Calculated properties

GGA-PBEsol run on GaAuLi2 (F-43m, #216) finished: bulk modulus B = 70 GPa
GGA-PBEsol run on SiGe (P-6m2, #187), +2.4% biaxial strain parallel to (0001) finished: bulk modulus B = 67 GPa
GGA-PBEsol run on Zn2CaSr3N4 (Amm2, #38) finished: bulk modulus B = 75 GPa
PET-OMAD-S (machine-learned potential) run on BeCdSeTe (Pmm2) finished: bulk modulus B = 55 GPa
GGA-PBEsol run on chalcopyrite AgAlS2 (I-42d) finished: bulk modulus B = 75 GPa
r²SCAN run on RuMoWTa (F-43m, #216) finished: bulk modulus B = 283 GPa
GGA-PBE run on rock-salt potassium fluoride, at a pressure of 10 GPa finished: bulk modulus B = 74 GPa [experiment: KF (rocksalt, Fm-3m) at ambient pressure: bulk modulus 30.5 GPa (293 K)]
GGA-PBEsol run on argutite (germania) finished: bulk modulus B = 231 GPa [experiment: bulk modulus 265 GPa (rutile type, K' fixed at 4, high-pressure X-ray diffraction)]
GGA-PBEsol run on Cd2SeS (Cm) finished: bulk modulus B = 56 GPa
GGA-PBEsol run on AlIn2As2Sb (I-4m2, #119) finished: bulk modulus B = 55 GPa
GGA-PBEsol run on CuAu-ordered GaInSb2 finished: bulk modulus B = 47 GPa
GGA-PBEsol run on tetragonal PTO (P4mm, #99) finished: bulk modulus B = 73 GPa [experiment: bulk modulus 88 GPa (tetragonal perovskite, single crystal, Brillouin light scattering)]
GGA-PBEsol run on GaBAs2 (P-4m2, #115), -1.2% uniaxial deformation along [110] finished: bulk modulus B = 98 GPa
GGA-PBEsol run on InBPSb (R3m), -1.5% biaxial strain in the (0001) plane finished: bulk modulus B = 85 GPa
GGA-PBEsol run on Y2SeS (P4/mmm, #123) finished: bulk modulus B = 95 GPa
GGA-PBEsol run on zinc-blende BeS (F-43m) finished: bulk modulus B = 97 GPa [experiment: bulk modulus 105 GPa]
GGA-PBEsol run on Ca3TlCd2 (P-3m1) finished: bulk modulus B = 37 GPa
PET-OMAD-S (machine-learned potential) run on MoSiC2 (R3m, #160) finished: bulk modulus B = 215 GPa
GGA-PBEsol run on rock-salt barium sulfide, -1% biaxial strain parallel to (001) finished: bulk modulus B = 50 GPa [experiment: BaS (Fm-3m): bulk modulus 55.1 GPa (powder, isothermal, pressure derivative assumed 5.5, static compression)]
PET-OMAD-S (machine-learned potential) run on rutile-type iridium oxide, at a pressure of 3 GPa finished: bulk modulus B = 300 GPa
PBE+D3(BJ) run on GeSiC2 (P-6m2, #187), strained +0.75% in shear between [11-20] and [0001] finished: bulk modulus B = 87 GPa
GGA-PBEsol run on Cs3Br2Cl (P-3m1, #164) finished: bulk modulus B = 17 GPa
r²SCAN run on AlRhTaTi (P4mm, #99) finished: bulk modulus B = 169 GPa
GGA-PBEsol run on WSi3C4 (P3m1, #156) finished: bulk modulus B = 230 GPa